First-principles data

Experiment gives AgBiSe2 (P-3m1) a formation enthalpy of -94.1 kJ/mol (298 K, EMF). With r2SCAN+rVV10, we obtain for silver bismuth selenide [P4/mmm] (remark: doubtful: it includes the strain energy of another functional's geometry) a formation energy of -0.2 eV/atom.

Calculations on ThPt₂ intermetallic [Fd3̄m] with r2SCAN+rVV10 yield a formation energy of -1.1 eV/atom.

With PET-MAD-S 1.6 (machine-learned potential), we obtain for CaGa₂P₂ (calcium gallium phosphide) [R3̄m] a formation energy of -0.8 eV/atom.

With PBE+U, we obtain for Zn₂MnFeF₁₀ (zinc manganese iron fluoride) [P2₁/c] a formation energy of -2.6 eV/atom.

With PBE, we obtain for Ni2AsBr [P-4m2] a formation energy of 0.0 eV/atom.

Calculations on HfTi3N4 [Pm-3m] with MACE-MPA-0 (machine-learned potential) yield a formation energy of -1.8 eV/atom.

With optB88-vdW, we obtain for BaLaFe₂O₆ (barium lanthanum iron oxide) [Fm3̄m] (in the ferromagnetic phase) (remark: doubtful: it includes the strain energy of another functional's geometry) a formation energy of -2.6 eV/atom.

Calculations on Ga₂AlP₂Sb [Imm2] with LDA yield a formation energy of -0.3 eV/atom.

With PET-OMat-S+D3(BJ) (machine-learned potential), we obtain for Pb₄Te₃Se [P4̄3m] a formation energy of -0.2 eV/atom.

With PBEsol, we obtain for SnBiInTe₄ (tin bismuth indium telluride) [R3m] (remark: doubtful: it includes the strain energy of another functional's geometry) a formation energy of -0.3 eV/atom.

Calculations on Pb2SnTiO6 [Pmm2] with BLYP (remark: doubtful: it includes the strain energy of another functional's geometry) yield a formation energy of -1.9 eV/atom.

Calculations on NiMo intermetallic [P4/mmm] with PBEsol yield a formation energy of 0.0 eV/atom.

With PBEsol, we obtain for Tl2IBr [P4/mmm] a formation energy of -0.8 eV/atom.

Calculations on NaZnHCl₂ [Pmmm] with PBEsol yield a formation energy of -1.0 eV/atom.

With rSCAN, we obtain for strontium stannate [P6₃/mmc] (remark: doubtful: it includes the strain energy of another functional's geometry) a formation energy of -2.2 eV/atom.

Calculations on InGaAlP3 [C222] with MACE-MPA-0+D3(BJ) (machine-learned potential) yield a formation energy of -0.4 eV/atom.